gaseous Si2H5, name: disilanyl radical by ωB97M-V without VV10//ωB97X-D3(BJ) (remark: not checked against measurements) -> mean static electronic polarizability 9.74 Å³
gaseous Si(NMe2)2(NEtMe), name: bis(dimethylamido)(ethylmethylamido)silicon by ωB97M-V without VV10//ωB97X-D3(BJ) (remark: not checked against measurements) -> mean static electronic polarizability 22.0 Å³